formula; symmetry; case; functional; remark; result
gas-phase reaction W(OtBu)6 + NH3 → W(NH2)(OtBu)5 + tBuOH; -; -; ωB97M-V//PBE0-D3(BJ); not checked against measurements; "ΔH(298 K) of reaction 48.5 kJ/mol; Gibbs free energy of reaction at 298 K and 1 bar 35 kJ/mol; Gibbs free energy of reaction at 500 K and 1 bar 25 kJ/mol; Gibbs free energy of reaction at 700 K and 1 bar 14 kJ/mol"
Σ9 (7 7 10)/(-1 -1 14)[1-10] asymmetric tilt grain boundary in bcc W; -; -; PBEsol + spin-orbit coupling + Landauer transport; the same calculation in r2SCAN missed its lab check; "RA product 1.81 fΩ m²; R̄ (incident from (7 7 10) grain) 58.4 %; R̄ (incident from (-1 -1 14) grain) 59.8 %; areal Landauer conductance 0.3274 ×10¹⁵ S/m²"
otherwise clean Si(001)-2×1; -; "reaction PHC(CH3)3* → PH* + H* + CH2C(CH3)2(g) (β-hydride elimination; the group's β H atom goes to a surface Si atom that is three or more bonds from its site) at the two atoms of one dimer (Si-PHC(CH3)3 and Si-H), 2.36 nm² cell"; r²SCAN+rVV10; the surface rearranged as it relaxed; "R(H-Si) in the transition-state geometry, new bond 2.03 Å; d(C–H) at the TS (bond cleaved) 1.21 Å; transition-state interatomic distance of the P–C bond broken in the reaction, smaller of two values 2.78 Å; TS bond length of the longer of the two P–C bonds that are cleaved 3.39 Å; lower limit of the transition-state imaginary frequency 144 cm^-1"
β-Si3N4(0001) with 6.0 NH2 and 6.0 NH per nm²; -; "N atom (in ClH4HfN2; bonded to 2 H and Hf; one of 2 alike) of the adsorbed product of the step N-HfCl2(NH2)* + NH3 → N-HfCl(NH2)2* + HCl (earlier: HfCl4 binds at N-H and loses Cl as HCl, then NH3 replaces the grafted group's Cl with NH2, releasing HCl), coverage 0.67 per nm²"; r²SCAN on r²SCAN+rVV10 geometries; the product may have lower forms; "ground-state Bader charge of N -1.39 e; N Bader charge (core-hole state, incl. hole charge) -1.28 e; core-hole-induced increase in the adsorbate's Bader electron count (overestimates CT) 0.21; CLS_max − CLS_min for N 1s over like atoms (initial state) 0.25 eV"
hexagonal La2O3; -; hydrogen at an interstitial site, net charge +1 e; r²SCAN; such values missed their lab check, which had only other elements; "initial-state La 3d core-level shift (CLS) in binding energy vs. pristine bulk, mean over 2 atoms 2.4 Å from the defect centre 0.04 eV; initial-state chemical shift of the lanthanum 3d binding energy for one atom 2.9 Å from the centre of the defect, referenced to the perfect lattice 0.22 eV; initial-state chemical shift of the lanthanum 3d binding energy for one atom 3.0 Å from the centre of the defect, referenced to the perfect lattice 0.15 eV; initial-state La 3d core-level shift (CLS) in binding energy vs. pristine bulk, mean over 2 atoms 3.5 Å from the defect centre 0.16 eV; initial-state chemical shift of the lanthanum 3d binding energy for one atom 4.0 Å from the centre of the defect, referenced to the perfect lattice 0.28 eV; initial-state chemical shift of the lanthanum 3d binding energy for one atom 4.2 Å from the centre of the defect, referenced to the perfect lattice 0.22 eV"
Si32C16O48H32 model of organosilicate glass (SiCOH) in which one bridge in four is CH2; -; one Cl2 molecule; r²SCAN+rVV10; "not checked against measurements; the glass is a bond-switching model; for the intact gas, which may also react with the glass"; "energy of solution at the energetically preferred site (w.r.t. the free gas, negative means bound, median of 5 model cells) -0.55 eV; zero-point-corrected solution energy at the lowest-energy site (gas-phase reference, negative when bound, median over 5 cells) -0.52 eV"
gas-phase dissociative ionization e⁻ + ZnEt(tBu) → Zn(tBu) + C2H5⁺ + 2 e⁻; -; -; PBE0-D3(BJ)//ωB97X-D3(BJ); not checked against measurements; thermochemical threshold Eth(0 K) 10.70 eV
bare W(110) vs. amorphous Si3N4 (4.3 nm⁻² NH2, 4.3 nm⁻² NH); -; "initial uptake of tetrakis(tert-butoxo)hafnium after the inhibitor trimethoxy(propyl)silane (100 Pa; a layer with a one-molecule gap in each cell wherever it stays), precursor gas at 10 Pa"; transition-state theory on r²SCAN+rVV10 (no better than guessing on published processes); "this method missed its lab check on sticking probabilities; first steps on ideal surfaces, not a film's selectivity; one patch of a glass that a learned potential made; the slab has a lower form; this approach missed its lab check on selectivity"; log10 of the ratio of the uptake rate on W(110) to that on Si3N4 at 150 °C -2.3
amorphous 5:1:6 indium-gallium-zinc oxide; -; O atom (neighbours Zn at 1.97 Å (which has 4 O), Zn at 2.06 Å (5 O), In at 2.09 Å (6 O)), no defects, quench #3, broadening = 1 eV, energy calibrated to expt. ZnO peak; LAK with a full core hole on r²SCAN geometries; "such values missed their lab check; a learned potential made the glass"; "E_onset (O K-edge, σ = 0.25 Mb) 531.28 eV; centroid energy of the O K-edge absorption spectrum between 528 and 548 eV 538.12 eV; E_peak (O K-edge XAS, peak 1 of 5) 532.9 eV; hν at the 2nd of 5 O K-edge absorption maxima 535.7 eV; position of the 3rd of 5 oxygen K-edge X-ray absorption peaks 538.5 eV; oxygen K-edge absorption peak energy (4th of 5 peaks) 541.8 eV"
the product complex of the gas-phase reaction Si(CH3)3(N(CH3)2) + B(OH)(OSiH3)2 → Si(CH3)3(OB(OSiH3)2) + HN(CH3)2; -; "singlet; second reactant: a molecular model of boron's hydroxyl; surface modeled: silica"; ωB97X-D3(BJ); -; "separation of the hydrogen and nitrogen atoms between which the reaction forms a bond 1.02 Å; H-N Mayer bond order (bond formed by the reaction) 0.92"
Mo(HN(CH3)2)(N(CH3)2)2(NH) adsorbed on Mo/N-terminated β-Mo2N(001); -; -; optB88-vdW//rev-vdW-DF2; the same calculation in rev-vdW-DF2 missed its lab check; formation energy taking Mo(s), CH4(g), NH3(g) and H2(g) as the reference states 1.81 eV
amorphous 4:1:1 indium-gallium-zinc oxide; -; "O atom (bonded to 3 In and 1 Zn; 3.71 Å from the defect) at an O vacancy (charge +2; the missing O was bonded to 1 In, 1 Ga and 2 Zn; nearest metals In at 2.3 Å, Zn at 2.4 Å, Zn at 2.5 Å, Ga at 3.1 Å and Zn at 3.2 Å)"; r²SCAN; "such values missed their lab check; a learned potential made the glass; includes a lasting rearrangement of the glass; the sign means little, as η is near 1"; "C_Q (e²qQ/h) of ¹⁷O -2.44 MHz; EFG tensor asymmetry 0.92"
gas-phase dissociative ionization e⁻ + GaMeCl → GaMe + Cl⁺ + 2 e⁻; -; -; ωB97M-V//ωB97X-D3(BJ); not checked against measurements; thermochemical threshold Eth(0 K) 15.87 eV
monoclinic HfO2; -; niobium dopant on a hafnium site complexed with a vacant oxygen site, O site with 4 Hf ligands, mean bond length 2.20 Å, net spin moment 2 μB when the charge is -1 and 1 μB when it is -2; HSE; such barriers missed their lab check, and real ones can be far lower; "classical electron capture barrier at charge -1 from the configuration coordinate diagram 0.07 eV; Marcus activation energy for electron capture by the defect in charge state -1 0.07 eV"
Pd; Fm-3m, No. 225; interstitial sulfur (S_i) diffusion, H2S/H2 atmosphere at 1 bar per gas, treated as a dilute solid solution with no compound precipitation; r²SCAN+rVV10 + harmonic transition-state theory on rescaled r²SCAN geometries and vibrations; "not checked against measurements; run without spin, though r2SCAN would give the crystal moments"; "log₁₀ of the permeability Φ (atoms m⁻¹ s⁻¹) at 100 °C 1.7; log₁₀ of the permeability Φ (atoms m⁻¹ s⁻¹) at 400 °C 9.7; log₁₀ of the permeability Φ (atoms m⁻¹ s⁻¹) at 800 °C 13.6"
amorphous Al2O3 surface bearing 7.2 OH groups per nm²; -; "reaction [C4H7O2]* + MoCl5 → Cl* + [C4H7O2]MoCl4* at a full inhibitor layer of butanoic acid (bound by nPrCOOH + OH* → C4H7O2* + H2O; 4.5 per nm²), 1.11 nm² slab cell, gas phase at 10 Pa"; transition-state theory on r²SCAN+rVV10; "not checked against measurements; from a constrained structure, not a true saddle; in the adsorbed product the ligand only bridges to the surface; one patch of a glass that a learned potential made; the constraint may raise the top; the product can fall back, so it assumes a further step that takes 1 s; the slab has a lower form; with estimated vibrations"; "log10 of the net rate per site in s⁻¹ at 250 °C, for this reaction in the absence of competing ones -8.5; log10 of the net rate per site in s⁻¹ at 400 °C, for this reaction in the absence of competing ones -10.1; log10 of the net rate per site in s⁻¹ at 550 °C, for this reaction in the absence of competing ones -11.1"
amorphous SiO2 with 4.1 OH per nm²; -; band of the umbrella of CH3 bonded to Si (3 modes per cell) at the reacting site after the step O-H* + SiMe3(OEt) → O-SiMe3* + EtOH, 1.5 nm² cell; GGA-PBEsol; "such values missed their lab check in r2SCAN+rVV10; one small patch, and a learned potential made the glass; the product may have lower forms"; intensity-weighted mean harmonic frequency 1216 cm^-1
CH2CHCH2* → CH2CH* + CH2* on Si-terminated PtSi(011) (lattice parameters b < a < c); -; -; r²SCAN+rVV10//rev-vdW-DF2; the same calculation in rev-vdW-DF2 missed its lab check; forward activation barrier from the adsorbed reactant 2.06 eV
GaN with 41.7% cation-site Er doping in the layered-hexagonal (h-BN-type) phase, layers held planar; -; relaxed lattice parameters and positions (zero stress), one Ga28Er20N48 SQS, no configurational averaging; r²SCAN; not checked against measurements; relative energy with respect to the wurtzite phase 190.8 meV per formula unit
single fluorine atom adsorbed on the clean β-Ga2O3(010) surface; -; coverage of 0.73 × 10¹⁴ cm⁻²; RPBE-D3//r²SCAN+rVV10; "not checked against measurements; the gap nearly closes, so it's sensitive to the cell and method; the surface is metastable, as it has a lower form"; "binding energy to the surface (negative if bound) -3.82 eV; adsorption energy per half F2 molecule consumed, free F2 as reference -2.84 eV"
amorphous 4:2:3 indium-gallium-zinc oxide; -; "O atom (bonded to 1 In, 1 Ga and 1 Zn; 2.83 Å from the defect) at interstitial H (charge -1; as H on metal; nearest metals In at 1.8 Å, Ga at 2.3 Å, Ga at 2.7 Å, Zn at 2.8 Å and Zn at 3.0 Å)"; LAK on r²SCAN geometries; "such values missed their lab check; a learned potential made the glass; usually not the lowest form at this charge"; C_Q (e²qQ/h) of ¹⁷O 4.73 MHz
8-formula-unit anatase TiO2 cell containing 1 substitutional Dy_Ti and 1 interstitial H_i; -; lowest in energy of the arrangements tried, cell shape and volume relaxed, space group P1, parent anatase cell axes with a ≤ b; PBEsol on r²SCAN+rVV10 geometries; not checked against measurements; "average Born effective charge of O along the a axis -2.88 e; mean O BEC along b -3.05 e; mean Born effective charge Z*cc of O -2.67 e; average Born effective charge of H along the a axis 0.34 e; mean H BEC along b 0.80 e; mean Born effective charge Z*cc of H 0.38 e"
reaction Mo(C6H6)2(g) + 2 SiH2I2(g) → MoSi2(s) + 2 C6H6(g) + 4 HI(g); -; -; rev-vdW-DF2; this method missed its lab check, putting depositions too far uphill; "electronic energy change of the reaction, ΔE -0.64 eV; reaction free energy ΔG(T = 200 °C, pi = 1 bar for each gas) -2.60 eV; reaction free energy ΔG(T = 300 °C, pi = 1 bar for each gas) -2.97 eV; reaction free energy ΔG(T = 400 °C, pi = 1 bar for each gas) -3.34 eV"
the reaction Al(CH3)3* + RuCl4* → Al(CH3)3Cl* + RuCl3* on Al-terminated RuAl(100); -; -; optB88-vdW//rev-vdW-DF2; "the same calculation in rev-vdW-DF2 missed its lab check; close to its periodic image, so may depend on the cell's size; further bonds break past the saddle"; activation energy relative to the separately adsorbed reactants 0.56 eV
Mo2C; Pbcn, No. 60; interstitial hydrogen (H_i) diffusion, rate-limiting transition state for 3D diffusion, H with 4 Mo and 3 C neighbors; r²SCAN; -; "vibrational quantum of H for the lower of two modes orthogonal to the reaction coordinate (rigid host) 178 meV; energy ħω of the higher of the two H modes transverse to the diffusion path (frozen lattice) 231 meV"
free pair of neutral manganese and niobium atoms; -; lowest of the calculated electronic states; scalar-relativistic r²SCAN; -; "highest occupied molecular orbital (HOMO) energy at r = 0.6 Å -2.94 eV; highest occupied molecular orbital (HOMO) energy at r = 0.7 Å -3.73 eV; highest occupied molecular orbital (HOMO) energy at r = 0.8 Å -3.89 eV; highest occupied molecular orbital (HOMO) energy at r = 0.9 Å -3.84 eV; highest occupied molecular orbital (HOMO) energy at r = 1 Å -3.77 eV; highest occupied molecular orbital (HOMO) energy at r = 1.1 Å -3.76 eV"
wurtzite Al0.83Sc0.17N with Ga on 33.3% of the cation sites; -; stress-free, one quasi-random Al24Ga16Sc8N48 cell; r²SCAN+rVV10; -; open-circuit LA velocity along c, vL^D 8.79 km/s
Si–N bond cleavage in Si(NH2)3-N(CH3)SiH3 (a cluster model of SiCN) by OH⁻ in aqueous solution; -; 3 added explicit waters, c(etchant) = 1 mol/L, along the associative path; ωB97M-V/C-PCM//B3LYP-D4; "this method missed its lab check; ωB97M-V's Si-N barriers are far below those from measured etch rates"; "Gibbs energy of activation at 25 °C taken as the largest increase from the reactants or any preceding minimum 88.1 kJ/mol; decadic logarithm of the Eyring–Polanyi rate per bond in s⁻¹ at 25 °C with etchant at 1 mol dm⁻³ -2.6"
amorphous indium gallium oxide with an atomic In:Ga ratio of 3:1; -; "O atom (bonded to 4 In; 3.80 Å from the defect) at interstitial H (charge +1; as a hydroxyl; nearest metals In at 2.7 Å, In at 2.8 Å, In at 2.8 Å, Ga at 3.0 Å and In at 3.2 Å)"; r²SCAN; "not checked against measurements; a learned potential made the glass; includes a lasting rearrangement of the glass; without the cell's charged background, about 0.2 eV higher per unit of positive charge; with the core hole its sign may differ"; "O 1s BE shift (initial state only) vs. mean O BE of the defect-free film -0.06 eV; initial-state chemical shift of the O 1s XPS binding energy from the same atom's defect-free value -0.04 eV"
gaseous SiN; -; name: silicon mononitride; binary-encounter-Bethe (BEB) theory on Hartree-Fock orbitals with an ωB97M-V threshold; not checked against measurements; E(σ_max) for electron-impact ionization 66 eV
amorphous indium zinc oxide with an atomic In:Zn ratio of 1:1; -; "O atom (bonded to 2 In and 2 Zn; 3.28 Å from the defect) at an O vacancy holding one H (charge -1; as H on metal; the missing O was bonded to 1 In and 3 Zn; nearest metals Zn at 1.8 Å, Zn at 2.1 Å, In at 2.2 Å, Zn at 2.4 Å and Zn at 3.3 Å)"; LAK on r²SCAN geometries; "such values missed their lab check; a learned potential made the glass; it may ionize in a larger cell; metals trap two of the electrons, and in HSE06 such forms are almost never as stable as charge +1"; C_Q (e²qQ/h) of ¹⁷O 1.31 MHz
TS(MoO2I2 + Si2H6 → MoO2(SiH3)I + SiH3I, gas-phase silylation); -; along the singlet reaction coordinate; ωB97X-D3(BJ); -; "Si···I separation in the nascent bond 2.86 Å; Mayer bond order of the incipient Si···I bond 0.55"